Computed values

MoO3 (Ama2) by r2SCAN+rVV10 → magnetic moment per atom 0.00 μB per atom
CsZnGaAs2 (Pnma) by HSE06+D3 → magnetic moment per atom 0.00 μB per atom
Mo3Tc2Si3 (P63/mcm) by r2SCAN meta-GGA (remark: the magnetic order is undecided) → magnetic moment per atom 0.11 μB per atom
Al5Se8 (P-4) by r2SCAN+rVV10 (remark: the magnetic order is undecided) → magnetic moment per atom 0.08 μB per atom
LiMg4Cu4Ge4 (P-42m) by r2SCAN+rVV10 → magnetic moment per atom 0.00 μB per atom
V2O5 (Cc) by r2SCAN+D4 → magnetic moment per atom 0.00 μB per atom
KNaCaHgBiP (Pmc21) by r2SCAN+rVV10 → magnetic moment per atom 0.00 μB per atom
GaAl4As5 (R3m) by r2SCAN meta-GGA → magnetic moment per atom 0.00 μB per atom
HfTa9Nb2C6 (P31m) by r2SCAN meta-GGA → magnetic moment per atom 0.00 μB per atom
BeCdSi2P4 (I-4) by r2SCAN meta-GGA → magnetic moment per atom 0.00 μB per atom
PbSeO3 (P41) by r2SCAN meta-GGA → magnetic moment per atom 0.00 μB per atom
Cu2HgGeSeS3 (Cm) by r2SCAN+rVV10 → magnetic moment per atom 0.00 μB per atom